Computed values

triclinic SSe₉Sn₃Ti₂ (space group No. 1), bromine substituting for selenium (BrSe) (site 6 of 9), 1 out of 18 / r2SCAN+D3(BJ) (remark: doubtful: it includes the strain energy of another functional's geometry) / substitution energy: -1.19 eV
hexagonal AuInSn (space group No. 186), zinc substituting for gold (ZnAu), 1 out of 8 / optB86b-vdW (remark: doubtful: it includes the strain energy of another functional's geometry) / substitution energy: 0.54 eV